First-principles data

monoclinic AlB6N4P3 (space group Cm) was studied in GFN1-xTB (tight binding), where its average volume per atom equals 9.5 A^3/atom.
In4GaSb5 (space group R3m) was studied in PET-OMat-S (machine-learned potential), where its average volume per atom equals 35.3 A^3/atom.
Within GFN1-xTB (tight binding), cubic ordered Si0.875Ge0.125 (space group P-43m) is found to have an average volume per atom of 22.3 A^3/atom.
L11 AgPd (space group R-3m) was studied in DFT (PBE), where its average volume per atom equals 16.4 A^3/atom.